Calculated properties

[HSE06] ZrAg2 (100) surface (space group I4/mmm), film 7.0 angstroms in thickness: electronic density of states near the Fermi level (within about 0.2 eV) = 0.520 states/eV per atom
[PET-MAD-S 1.6 (machine-learned potential)] W2Ir9Pt (space group P4/mmm), neutral Ir-on-Pt antisite, 48-atom cell, from the pure elements: formation enthalpy = 0.18 eV
[PBEsol] moncheite (platinum ditelluride), Ta-for-Pt substitution, on 1 of 9 sublattice sites: lattice constant a = 4.001 Å, c = 5.379 Å, average bond length at the dopant site (6 nearest neighbors) = 2.771 Å, volume change per atom = 1.728 %
[HSE06] Au5Ag4Ge (space group P4/mmm) (remark: doubtful: it includes the strain energy of another functional's geometry): E_f = 0.00 eV/atom